{"compound": "gas-phase dissociation SeCl(OSiMe3)⁺ → SeCl⁺ + OSiMe3", "method": "ωB97M-V//ωB97X-D3(BJ)", "remark": "not checked against measurements", "dissociation energy D_0 [eV]": 3.96}
{"compound": "InF3(01-12)", "system": "reaction In* + 3 F* + 2 PEt3(g) → In vacancy + InF3(PEt3)2(g) at a top In atom (originally bonded to 6 F), 1.17 nm² cell", "method": "ωB97M-V//r2SCAN+rVV10", "remark": "not checked against measurements", "overall reaction energy, normalized per atom removed [eV]": 1.95}
{"compound": "atomic Ir adsorbed on Al/Ir-terminated IrAl(110) precovered with 3.9 I per nm²", "system": "1.02 nm² cell", "method": "rev-vdW-DF2", "remark": "this method missed its lab check on clean surfaces", "formation energy with respect to Ir(s) [eV]": 1.38, "ΔΔE_ads vs. clean surface (positive = weaker binding) [eV]": -0.32}
{"compound": "2H-WS2", "space_group": "P63/mmc", "system": "Mo on W's site next to interstitial H, 2H polytype, at the measured lattice, charge -1, Cs symmetry, local vibrational mode: the 3rd highest of 4, a bend or wag of H across its bond to S", "method": "DFT (r2SCAN)", "ν_harm [cm^-1]": 726, "harmonic frequency with the defect's H replaced by D [cm^-1]": 523, "vibrational frequency in the harmonic approximation with one sulfur-32 atom 1.45 Å from the defect's hydrogen replaced by sulfur-34 [cm^-1]": 726}
{"compound": "amorphous oxide with a metal composition of In:Ga:Zn = 5:1:6", "system": "O atom (bonded to 2 In and 1 Zn; 2.76 Å from the defect) at an O vacancy with one H 2.5 Å away (charge -1; as H on metal; the missing O was bonded to 3 In; the metals nearest to the vacant site are In at 1.9 Å, In at 2.2 Å, In at 2.4 Å, In at 2.5 Å and Ga at 3.6 Å)", "method": "LAK on r2SCAN geometries", "remark": "such values missed their lab check; a learned potential made the glass; it may ionize in a larger cell; metals trap two of the electrons, and in HSE06 such forms are almost never as stable as charge +1; includes a lasting rearrangement of the glass", "nuclear quadrupole coupling constant C_Q of ¹⁷O [MHz]": 4.82}
{"compound": "rhombohedral moly disulfide", "system": "Ba substitutional on Mo", "method": "r2SCAN+rVV10 with HSE06 band edges", "remark": "a further charge may be stable", "max. stable charge state q [e]": 0.00, "lowest stable net charge [e]": -2}
{"compound": "near-interface Ga dangling bond backed by three N, SiO2 on the polar faces of Al0.25Ga0.75N", "system": "0.6 Å into the Al0.25Ga0.75N from interface 1, the metal face, (0001), of Al0.25Ga0.75N against SiO2, total charge 0, reaction: among the atoms of Ga-H + H′2, a step that breaks Ga-H and H-H and forms Ga-O and H-H", "method": "r2SCAN+rVV10", "remark": "one path at one site in one model; a more direct path may be much lower; the H2 is bound to the site; not checked against measurements", "saddle-point energy measured from the neutral passivated site and a gas-phase H2 molecule at infinite separation [eV]": 0.20}
{"compound": "aqueous reaction H2O2 + [Si(OH)3(OB(OH)3)]⁻ → Si(OH)3(OOH) + [B(OH)4]⁻", "system": "undissociated molecules at 1 mol/L in pure water, no explicit solvent", "method": "PBE0-D3(BJ)/SMD//B3LYP-D4", "remark": "checked against only a few measurements; continuum solvation is poor at so high a charge", "free energy of reaction ΔG_r (T = 25 °C) [kJ mol⁻¹]": 35.8}